Crystal; System; Method; Remark; Result
Ca at the Σ7 symmetric tilt grain boundary of bcc Mo with boundary plane (321) and tilt axis [-111]; Γ = 1/0.93 atoms/nm²; DFT-r2SCAN; only its sign was checked against measurements; "solute-induced change in the work of separation per solute atom in the Rice-Wang model, lowest-energy site on either fracture surface (negative = embrittling) -2.69 eV; solute-induced change in work of separation, with the solute at its most stable site on either fracture surface -0.46 J/m²"
Al substituting for Si at the coincidence interface of tetragonal WSi2(110) with Ta-terminated WC-type TaN(0001); one solute atom per 0.71 nm², matched at 4:9 surface cells, rotated by 0.2°, TaN strained by 3.1% and 2.3%; DFT-PBEsol; "the same calculation in r2SCAN missed its lab check; an idealized interface, with no sites tried inside the TaN; the conductor would break within itself first"; Δ(2γ_int) per solute atom in the Rice-Wang model, solute on the TaN fracture surface (negative = embrittling) 1.24 eV
Ru substituting for W at the (211) twin boundary in C11b WSi2; one solute atom per 0.85 nm²; RPBE; not checked against measurements; solute-induced change in the work of separation per solute atom in the Rice-Wang model, lowest-energy site on either fracture surface (negative = embrittling) -1.05 eV
interstitial H at the metastable form of the coincidence interface of C54 TiSi2(001) with N-terminated wurtzite AlN(000-1); one solute atom per 0.79 nm², matched at 4:9 surface cells, rotated by 0.1°, AlN strained by 2.5% and 1.9%, with a the shortest axis and c the longest; RPBE; "the same calculation in r2SCAN missed its lab check; an idealized interface, with no sites tried inside the AlN; the clean interface may be only metastable; the conductor would break within itself first; the fracture surfaces are metastable"; Δ(2γ_int) per solute atom in the Rice-Wang model, solute on the TiSi2 fracture surface (negative = embrittling) -0.33 eV
Ru segregant at the Ta-terminated Ir(111)/WC-type TaN(0001) coincidence interface; one solute atom per 1.02 nm², with TaN strained 2.7% and 2.7% to fit a 16:13 surface-cell match at 13.9° rotation; DFT-PBEsol; "the same calculation in r2SCAN missed its lab check; an idealized interface, with no sites tried inside the TaN; the conductor would break within itself first"; Δ(2γ_int) per solute atom in the Rice-Wang model, solute on the TaN fracture surface (negative = embrittling) -0.02 eV
Ti in place of an interfacial Sc atom in the Al3Sc(111)/Ru(0001) coincidence cell; Γ = 1/0.87 atoms/nm², 3:13 interface supercell, twisted by 16.1°, Ru lattice strained 2.7% and 2.7%; DFT-PBEsol; "the same calculation in r2SCAN missed its lab check; an idealized interface, with no sites tried inside the Ru; the conductor would break within itself first"; Rice-Wang embrittlement energy per solute atom, signed negative for embrittlers and positive for cohesion enhancers, solute ending up on the Ru fracture surface 1.67 eV
Ru segregant at the Ta-terminated Mo(110)/WC-type TaN(0001) coincidence interface; one solute atom per 1.05 nm², with TaN strained 1.4% and -0.7% to fit a 15:14 surface-cell match at 0.4° rotation; DFT-r2SCAN; "this method missed its lab check; an idealized interface, with no sites tried inside the TaN; the host has moments that may be an artifact"; "Rice-Wang embrittlement energy per solute atom, signed negative for embrittlers and positive for cohesion enhancers, solute ending up on the Mo fracture surface -0.02 eV; solute-induced change in work of separation, with the solute on the Mo side after fracture 0.00 J/m²"
W at the coincidence interface of Ru(0001) with β-Si3N4(0001); one solute atom per 1.58 nm², matched at 25:3 surface cells, rotated by 30°, Si3N4 strained by 2.6% and 2.6%; DFT-PBEsol; "the same calculation in r2SCAN missed its lab check; an idealized interface, with no sites tried inside the Si3N4; the fracture surfaces are metastable; includes a transfer of charge that parted faces wouldn't have"; Δ(2γ_int) per solute atom in the Rice-Wang model, solute on the Si3N4 fracture surface (negative = embrittling) 2.63 eV
Ge segregated to the coincidence interface between Mo(110) and TiN(001); one solute atom per 0.84 nm², with TiN strained -1.9% and -4.1% to fit a 12:10 surface-cell match at 26.2° rotation; RPBE; "the same calculation in r2SCAN missed its lab check; an idealized interface, with no sites tried inside the TiN; the fracture surfaces are metastable"; Rice-Wang embrittlement energy per solute atom, signed negative for embrittlers and positive for cohesion enhancers, solute ending up on the Mo fracture surface -1.73 eV